Simulation summary

When a barium atom occupying a hafnium lattice site next to a vacancy on the oxygen sublattice in monoclinic HfO₂ (charge -3, spin 1/2, on the O site with 3 Hf at a mean 2.08 Å, about C1 symmetry, nucleus: Hf with 6 O at 2.15 to 2.41 Å, with the most spin) is calculated with DFT-HSE06, the atomic spin population (Voronoi partitioning) is 0.398 electrons, the integrated s spin density inside the atomic PAW sphere is 0.006 electrons, the p-orbital spin population in the atom's PAW sphere is 0.006 electrons and the atomic d spin population ρd (PAW sphere) is 0.263 electrons. We ran PBEsol at r²SCAN's lattice on P on Si's site next to Sn on Si's site in α-quartz SiO2 in P3221 (charge 0, C1 symmetry, atom: the defect's P, with 4 O as neighbours) and found that its highest local vibrational mode (LVM) frequency with only this atom allowed to move is 794 1/cm.